Q: What does r2SCAN+U give for BaTi2O4 (Pnma)?
A: The cell volume per atom is 12.7 A^3/atom.

Q: What does r2SCAN+rVV10 give for Fe2SiO3Se (P2_1/c)?
A: The ΔE_f is -1.74 eV atom⁻¹.

Task: estimate the r2SCAN meta-GGA result for CaAg4MgO4 (P6_3/mmc).
Answer: cell volume per atom 13.2 A^3/atom

Task: estimate the HSE06 hybrid DFT result for Be4Ni3Al5O16 (P-1).
Answer: HSE06 Young's modulus 341 GPa, G 135.5 GPa and HSE06 bulk modulus 234 GPa

Task: estimate the HSE06 hybrid DFT result for Co2V2O7 (Fdd2).
Answer: HSE06 mean altermagnetic band splitting 0.058 eV

Task: estimate the r2SCAN meta-GGA result for Mn4N3 (P2_1).
Answer: cell volume per atom 10.4 A^3/atom

Q: What does r2SCAN meta-GGA give for CsCl-type TiCo?
A: The net spin moment is 0.45 μ_B/atom.

Q: What does HSE06 hybrid DFT give for CaF2 (Fm-3m)?
A: The theoretical E_g is 9.45 eV.
Measurements on CaF2 (Fm-3m) find a band gap of 12.0 eV (approximate value).

Task: estimate the DFT (PBEsol) result for HfTa2N4H2 (P-3m1).
Answer: net spin moment 0.00 μ_B/atom

Q: What does r2SCAN+U give for PbNiO(BO3) (Pnma)?
A: The crystal density is 6.91 g/cm³ and the energy relative to competing phases is 26 meV/atom.

Q: What does r2SCAN+U give for CaMnO(SeO3) (P2_1/c)?
A: The maximum local magnetic moment is 4.01 Bohr magnetons, the μ_0M_s is 0.00 T and the min(E_non-FM) − E_FM is -62 meV per magnetic atom.

Q: What does r2SCAN+rVV10 give for Cs5Ag5ZnAs4 (P2/m)?
A: The ΔE_f is -0.40 eV atom⁻¹.

Task: estimate the r2SCAN meta-GGA result for TaMoO4 (Cmmm).
Answer: crystal density 7.97 g/cm³, energy relative to competing phases 71 meV/atom and cohesive energy of the solid 6.68 eV atom⁻¹

Task: estimate the r2SCAN+rVV10 result for Ti2SnO5 (P-1).
Answer: net spin moment 0.00 μ_B/atom

Task: estimate the r2SCAN+rVV10 result for SbSe2 (C2/m) (spin-restricted).
Answer: crystal density 5.27 g/cm³ and cohesive energy of the solid 2.95 eV atom⁻¹

Task: estimate the r2SCAN+rVV10 result for Si2CO2 (P3).
Answer: crystal density 2.42 g/cm³, energy relative to competing phases 76 meV/atom and cohesive energy of the solid 6.49 eV atom⁻¹

Task: estimate the r2SCAN meta-GGA result for PtSc2O4 (Immm) (no spin).
Answer: theoretical E_g 0.92 eV

Q: What does r2SCAN meta-GGA give for NiIr (P4/mmm)?
A: The maximum local magnetic moment is 0.54 Bohr magnetons, the μ_0M_s is 0.00 T, the abs((N_↑ − N_↓)/(N_↑ + N_↓)) at E_F is 0.00 % and the min(E_non-FM) − E_FM is -7 meV per magnetic atom.

Task: estimate the DFT (PBEsol) result for MnPtSi2 (P2_1/m).
Answer: G 95 GPa and modulus of elasticity in tension 245 GPa

Task: estimate the r2SCANh result for PdTiO4 (Cmmm).
Answer: net spin moment 0.00 μ_B/atom

Task: estimate the r2SCAN meta-GGA result for Sr2CaH6 (P-62m).
Answer: cell volume per atom 13.6 A^3/atom

Task: estimate the r2SCAN meta-GGA result for the TiMoN2 (10-10) surface (P6_3/mmc).
Answer: work function 3.68 eV

Q: What does r2SCAN+rVV10 give for Ba2HfTiS6 (P21/c)?
A: The ΔE_f is -2.04 eV atom⁻¹.

Q: What does DFT (PBEsol) give for Fe4CoBe20Al5 (I-4)?
A: The ΔE_f is -0.26 eV atom⁻¹.